Computed values

Within DFT (LDA), HfSi3C2Ge2 in P3m1, trigonal is found to have an electronic DOS in a window of about ±0.4 eV centered on the Fermi energy of 0.259 states/eV per atom.